Computed values

- wurtzite gallium mononitride (space group P63mc), interstitial Ti atom (Ti_i), charge +3, spin 1/2, about Cs symmetry, nucleus: Ga with 4 N at 1.91 to 2.01 Å, 2.81 Å from the atom with the most spin: r2SCAN on HSE06 geometries nuclear quadrupole coupling constant (NQCC) of gallium-69 24.4 MHz, ∫(ρ↑ − ρ↓) dV over the atom's Voronoi cell 0.006 electrons